orthorhombic CaNiVO(PO4)2 in Pnma, orthorhombic / r2SCAN+U / Pugh's ratio B/G 1.86 / longitudinal wave speed cL 6.74 km/s / transverse wave speed cT 3.77 km/s / average elastic wave velocity vm 4.20 km/s / Debye temperature θD 548 K / minimum phonon thermal conductivity 1.5 W/mK
monoclinic MgPd2F8 in C2/m, monoclinic / DFT (r2SCAN) / Pugh's ratio B/G 2.35 / longitudinal wave speed cL 4.50 km/s / transverse wave speed cT 2.35 km/s / average elastic wave velocity vm 2.63 km/s / Debye temperature θD 338 K / minimum phonon thermal conductivity 0.96 W/mK
LiMgPdSn-type VFeCoSi / DFT (r2SCAN) (remark: metallic, and in good metals electrons carry most of the heat) / Pugh's ratio B/G 2.13 / longitudinal wave speed cL 7.35 km/s / transverse wave speed cT 3.95 km/s / average elastic wave velocity vm 4.41 km/s / Debye temperature θD 589 K / minimum phonon thermal conductivity 1.7 W/mK
orthorhombic ordered Sn0.5Ge0.5As in Ima2, orthorhombic / DFT (r2SCAN) (remark: metallic, and in good metals electrons carry most of the heat) / Pugh's ratio B/G 2.00 / longitudinal wave speed cL 4.16 km/s / transverse wave speed cT 2.28 km/s / average elastic wave velocity vm 2.54 km/s / Debye temperature θD 267 K / minimum phonon thermal conductivity 0.60 W/mK
hexagonal Y10Al3Sb3 in P-62m, hexagonal / DFT (r2SCAN) (remark: metallic, and in good metals electrons carry most of the heat) / Pugh's ratio B/G 1.40 / longitudinal wave speed cL 4.98 km/s / transverse wave speed cT 3.01 km/s / average elastic wave velocity vm 3.33 km/s / Debye temperature θD 328 K / minimum phonon thermal conductivity 0.67 W/mK
MnCo2 in P-3m1 / DFT (r2SCAN) (remark: metallic, and in good metals electrons carry most of the heat) / Pugh's ratio B/G 1.93 / longitudinal wave speed cL 5.83 km/s / transverse wave speed cT 3.22 km/s / average elastic wave velocity vm 3.59 km/s / Debye temperature θD 469 K / minimum phonon thermal conductivity 1.3 W/mK
rhombohedral Ba4AuSb2 in R-3m, rhombohedral / r2SCAN+rVV10 (remark: metallic, and in good metals electrons carry most of the heat) / Pugh's ratio B/G 2.42 / longitudinal wave speed cL 2.85 km/s / transverse wave speed cT 1.47 km/s / average elastic wave velocity vm 1.65 km/s / Debye temperature θD 144 K / minimum phonon thermal conductivity 0.28 W/mK
tetragonal SmMnSbO in P4/nmm, tetragonal / DFT (r2SCAN) / Pugh's ratio B/G 1.88 / longitudinal wave speed cL 4.13 km/s / transverse wave speed cT 2.30 km/s / average elastic wave velocity vm 2.56 km/s / Debye temperature θD 280 K / minimum phonon thermal conductivity 0.65 W/mK
Ca2Fe3O8 in P-1 / r2SCAN+U / Pugh's ratio B/G 2.50 / longitudinal wave speed cL 6.83 km/s / transverse wave speed cT 3.49 km/s / average elastic wave velocity vm 3.91 km/s / Debye temperature θD 511 K / minimum phonon thermal conductivity 1.5 W/mK
monoclinic Mg5Zr7 in Cm, monoclinic / DFT (r2SCAN) (remark: metallic, and in good metals electrons carry most of the heat) / Pugh's ratio B/G 2.16 / longitudinal wave speed cL 4.83 km/s / transverse wave speed cT 2.58 km/s / average elastic wave velocity vm 2.89 km/s / Debye temperature θD 303 K / minimum phonon thermal conductivity 0.69 W/mK
hexagonal Mn3Pt in P63/mmc, hexagonal / DFT (r2SCAN) (remark: metallic, and in good metals electrons carry most of the heat) / Pugh's ratio B/G 1.82 / longitudinal wave speed cL 4.50 km/s / transverse wave speed cT 2.53 km/s / average elastic wave velocity vm 2.82 km/s / Debye temperature θD 344 K / minimum phonon thermal conductivity 0.89 W/mK
monoclinic Sc2HfZrP4 in P2/m, monoclinic / DFT (r2SCAN) (remark: metallic, and in good metals electrons carry most of the heat) / Pugh's ratio B/G 1.54 / longitudinal wave speed cL 6.49 km/s / transverse wave speed cT 3.83 km/s / average elastic wave velocity vm 4.25 km/s / Debye temperature θD 479 K / minimum phonon thermal conductivity 1.1 W/mK